Calculated properties

Within PW6B95-D3(BJ) on a saddle from the learned potential OrbMol-v2, the formation of CrO(OH)Cl₃ from CrO₂Cl₂ and HCl via gas-phase addition (remark: not checked against measurements; DFT didn't confirm this saddle) is found to have a transition-state electronic energy relative to the separated reactants (singlet path) of 110.3 kJ/mol.
the gas-phase silylation reaction TaI₅ + Si₂H₆ → Ta(SiH₃)I₄ + SiH₃I was studied in r2SCAN-D4 on a saddle from the learned potential OrbMol-v2 (remark: not checked against measurements; DFT didn't confirm this saddle), where its transition-state electronic energy relative to the separated reactants (singlet path) equals 109.7 kJ/mol.
Within ωB97M-V on a saddle from the learned potential OrbMol-v2, the homogeneous gas reaction in which MoCl₄ oxidatively adds N₂H₄ to afford Mo(NH₂)₂Cl₄ (remark: not checked against measurements; DFT didn't confirm this saddle) is found to have a transition-state electronic energy relative to the separated reactants (singlet path, step 2 of 2) of 86.0 kJ/mol.
the gas-phase reaction MoOF4 + Si(NH2)3 → MoF4 + Si(O)(NH2)3 (second reactant: a molecular model of a K centre, which is a threefold Si with an unpaired electron; surface modeled: silicon nitride) was studied in r2SCAN-D4 on a saddle from the learned potential OrbMol-v2 (remark: not checked against measurements; DFT didn't confirm this saddle), where its transition-state electronic energy relative to the separated reactants (doublet path, step 2 of 2) equals 136.5 kJ/mol.
Within ωB97M-V on a saddle from the learned potential OrbMol-v2, the gas-phase protolysis RhCp(CO)2 + HCl → RhCl(CO)2 + CpH (remark: not checked against measurements; DFT didn't confirm this saddle) is found to have a transition-state electronic energy relative to the separated reactants (singlet path) of 87.4 kJ/mol.
Within PBE0-D3(BJ) on a saddle from the learned potential OrbMol-v2, the homogeneous gas reaction in which CuCl oxidatively adds SiH₄ to afford CuH(SiH₃)Cl (remark: not checked against measurements; DFT didn't confirm this saddle) is found to have a transition-state electronic energy relative to the separated reactants (triplet path) of 294.4 kJ/mol.
ScCl₃ + SiCl₃ → ScCl₂ + SiCl₄ (abstraction, gas phase) was studied in r2SCAN-D4 on a saddle from the learned potential OrbMol-v2 (remark: not checked against measurements; DFT didn't confirm this saddle), where its transition-state electronic energy relative to the separated reactants (doublet path) equals -34.4 kJ/mol.
Within PBE0-D3(BJ) on a saddle from the learned potential OrbMol-v2, PtF₆ + SiH₃ → PtF₅ + SiH₃F (abstraction, gas phase) (remark: not checked against measurements; DFT didn't confirm this saddle; strong spin-orbit coupling is left out) is found to have a transition-state electronic energy relative to the separated reactants (doublet path) of -428.3 kJ/mol.
SiH₃N(CH₃)₂ + BH₃ → SiH₄ + BH₂N(CH₃)₂ (gas-phase ligand exchange) was studied in r2SCAN-D4 on a saddle from the learned potential OrbMol-v2 (remark: not checked against measurements; DFT didn't confirm this saddle), where its transition-state electronic energy relative to the separated reactants (singlet path) equals -80.4 kJ/mol.
IrCl(CO)₃ + Al(CH₃)₃ → Ir(CH₃)(CO)₃ + Al(CH₃)₂Cl (gas-phase ligand exchange) was studied in PW6B95-D3(BJ) on a saddle from the learned potential OrbMol-v2 (remark: not checked against measurements; DFT didn't confirm this saddle), where its transition-state electronic energy relative to the separated reactants (singlet path) equals -34.0 kJ/mol.
Within r2SCAN-D4 on a saddle from the learned potential OrbMol-v2, the gas-phase ligand exchange InCp + AlCl3 → InCl + AlCpCl2 (remark: not checked against measurements; DFT didn't confirm this saddle) is found to have a transition-state electronic energy relative to the separated reactants (singlet path, step 1 of 2) of -78.4 kJ/mol.
SiHCl₃ + OH → SiCl₃ + H₂O (abstraction, gas phase) was studied in r2SCAN-D4 on a saddle from the learned potential OrbMol-v2 (remark: not checked against measurements; DFT didn't confirm this saddle), where its transition-state electronic energy relative to the separated reactants (doublet path) equals -15.3 kJ/mol.
Within ωB97M-V on a saddle from the learned potential OrbMol-v2, the gas-phase oxidative addition MoBr4 + Si2H6 → Mo(SiH3)2Br4 (remark: not checked against measurements; DFT didn't confirm this saddle) is found to have a transition-state electronic energy relative to the separated reactants (singlet path, step 2 of 2) of 100.6 kJ/mol.
SiH₂Cl₂ + OH → SiHCl₂ + H₂O (abstraction, gas phase) was studied in r2SCAN-D4 on a saddle from the learned potential OrbMol-v2 (remark: not checked against measurements; DFT didn't confirm this saddle), where its transition-state electronic energy relative to the separated reactants (doublet path) equals -15.2 kJ/mol.
the gas-phase reaction MoO2Br2 + SiH(OSiH3)3 → Mo(OSi(OSiH3)3)(OH)Br2 (second reactant: a molecular model of a hydride; surface modeled: silica) was studied in PW6B95-D3(BJ) on a saddle from the learned potential OrbMol-v2 (remark: not checked against measurements; DFT didn't confirm this saddle), where its transition-state electronic energy relative to the separated reactants (triplet path) equals 201.3 kJ/mol.
Ga(CH₃)₃ + Zn(C₂H₅)₂ → Ga(C₂H₅)(CH₃)₂ + Zn(C₂H₅)(CH₃) (gas-phase ligand exchange) was studied in PW6B95-D3(BJ) on a saddle from the learned potential OrbMol-v2 (remark: not checked against measurements; DFT didn't confirm this saddle), where its transition-state electronic energy relative to the separated reactants (singlet path) equals -24.1 kJ/mol.
the homogeneous gas reaction in which Ru(CO)₄ oxidatively adds H₂ to afford RuH₂(CO)₄ was studied in r2SCAN-D4 on a saddle from the learned potential OrbMol-v2 (remark: not checked against measurements; DFT didn't confirm this saddle), where its transition-state electronic energy relative to the separated reactants (singlet path, step 1 of 2) equals -7.5 kJ/mol and its transition-state electronic energy relative to the separated reactants (singlet path, step 2 of 2) equals -54.5 kJ/mol.
the insertion reaction MoO₂I₂ + SiH₂ → MoO₂(SiH₂I)I in the gas phase was studied in ωB97M-V on a saddle from the learned potential OrbMol-v2 (remark: not checked against measurements; DFT didn't confirm this saddle), where its transition-state electronic energy relative to the separated reactants (singlet path, step 2 of 2) equals -184.2 kJ/mol.
Within PBE0-D3(BJ) on a saddle from the learned potential OrbMol-v2, the gas-phase reaction NH3 + Si(OH)3(Si(OH)3) → SiH(OH)3 + Si(OH)3(NH2) (second reactant: a molecular model of an oxygen vacancy, which is an Si-Si bond; surface modeled: silica) (remark: not checked against measurements; DFT didn't confirm this saddle) is found to have a transition-state electronic energy relative to the separated reactants (singlet path, step 2 of 2) of 46.1 kJ/mol.
the gas-phase oxidative addition Ir(EtCp) + CH4 → IrH(EtCp)(CH3) was studied in ωB97M-V on a saddle from the learned potential OrbMol-v2 (remark: not checked against measurements; DFT didn't confirm this saddle; strong spin-orbit coupling is left out), where its transition-state electronic energy relative to the separated reactants (triplet path, step 1 of 2) equals -5.1 kJ/mol.
Within PW6B95-D3(BJ) on a saddle from the learned potential OrbMol-v2, the gas-phase silylation In(CH3)3 + Si2H6 → In(SiH3)(CH3)2 + SiH3CH3 (remark: not checked against measurements; DFT didn't confirm this saddle) is found to have a transition-state electronic energy relative to the separated reactants (singlet path) of 125.8 kJ/mol.
Within PBE0-D3(BJ) on a saddle from the learned potential OrbMol-v2, InCl₃ + SiCl₃ → InCl₂ + SiCl₄ (abstraction, gas phase) (remark: not checked against measurements; DFT didn't confirm this saddle) is found to have a transition-state electronic energy relative to the separated reactants (doublet path) of -27.6 kJ/mol.
Within PW6B95-D3(BJ) on a saddle from the learned potential OrbMol-v2, the insertion reaction TiBr₄ + SiF₂ → Ti(SiBrF₂)Br₃ in the gas phase (remark: not checked against measurements; DFT didn't confirm this saddle) is found to have a transition-state electronic energy relative to the separated reactants (singlet path, step 1 of 2) of -14.2 kJ/mol and a transition-state electronic energy relative to the separated reactants (singlet path, step 2 of 2) of -50.2 kJ/mol.
Within PBE0-D3(BJ) on a saddle from the learned potential OrbMol-v2, the homogeneous gas reaction in which CuCl oxidatively adds CH₃CH₂I to afford Cu(C₂H₅)ClI (remark: not checked against measurements; DFT didn't confirm this saddle; backside and radical paths weren't searched) is found to have a transition-state electronic energy relative to the separated reactants (singlet path) of -59.0 kJ/mol.
the homogeneous gas reaction in which MoBr₄ oxidatively adds NH₃ to afford MoH(NH₂)Br₄ was studied in PBE0-D3(BJ) on a saddle from the learned potential OrbMol-v2 (remark: not checked against measurements; DFT didn't confirm this saddle), where its transition-state electronic energy relative to the separated reactants (triplet path) equals 200.4 kJ/mol.
the vapor-phase abstraction reaction of Al(CH₃)₃ with chlorine atoms producing Al(CH₂)(CH₃)₂ and HCl was studied in ωB97M-V on a saddle from the learned potential OrbMol-v2 (remark: not checked against measurements; DFT didn't confirm this saddle), where its transition-state electronic energy relative to the separated reactants (doublet path) equals -30.1 kJ/mol.
Within ωB97M-V on a saddle from the learned potential OrbMol-v2, the gas-phase ligand exchange SiH(N(CH3)2)3 + Al(CH3)3 → Si(CH3)(N(CH3)2)3 + AlH(CH3)2 (remark: not checked against measurements; DFT didn't confirm this saddle) is found to have a transition-state electronic energy relative to the separated reactants (singlet path) of 40.7 kJ/mol.
the gas-phase ligand exchange WH2Cp2 + AlCl3 → WH2CpCl + AlCpCl2 was studied in PW6B95-D3(BJ) on a saddle from the learned potential OrbMol-v2 (remark: not checked against measurements; DFT didn't confirm this saddle), where its transition-state electronic energy relative to the separated reactants (singlet path, step 2 of 2) equals 95.0 kJ/mol.
Within PW6B95-D3(BJ) on a saddle from the learned potential OrbMol-v2, the homogeneous gas reaction in which Ni(CO)₃ oxidatively adds H₂O to afford NiH(OH)(CO)₃ (remark: not checked against measurements; DFT didn't confirm this saddle) is found to have a transition-state electronic energy relative to the separated reactants (singlet path) of 192.3 kJ/mol.
the gas-phase proton-transfer reaction IrH(CO)₄ + HCl → IrCl(CO)₄ + H₂ was studied in PW6B95-D3(BJ) on a saddle from the learned potential OrbMol-v2 (remark: not checked against measurements; DFT didn't confirm this saddle), where its transition-state electronic energy relative to the separated reactants (singlet path) equals 152.3 kJ/mol.
Within ωB97M-V on a saddle from the learned potential OrbMol-v2, the gas-phase silylation Rh(cod)Cp + SiH4 → Rh(SiH3)(cod) + CpH (cod: 1,5-cyclooctadiene) (remark: not checked against measurements; DFT didn't confirm this saddle) is found to have a transition-state electronic energy relative to the separated reactants (singlet path, step 1 of 2) of 82.9 kJ/mol.
Within PW6B95-D3(BJ) on a saddle from the learned potential OrbMol-v2, the gas-phase insertion MoO2I2 + SiF2 → MoO2(SiF2I)I (remark: not checked against measurements; DFT didn't confirm this saddle) is found to have a transition-state electronic energy relative to the separated reactants (singlet path, step 1 of 2) of -19.2 kJ/mol and a transition-state electronic energy relative to the separated reactants (singlet path, step 2 of 2) of -66.7 kJ/mol.